Calculated properties

isolated Rh atom on Mo(110) with a (2×1) O superstructure (1/2 ML, triply coordinated hollow sites) by r²SCAN+rVV10 => shortest distance to an Mo atom at the transition state of the lowest-barrier hop 2.28 Å, perpendicular height at the transition state for the most favourable hop, referenced to the clean surface's highest atom 0.80 Å, Bader charge at the saddle point of the lowest-barrier hop -0.25 e, magnitude of the adatom's Hirshfeld magnetic moment (spin only) at the easiest hop's transition state 0.00 μB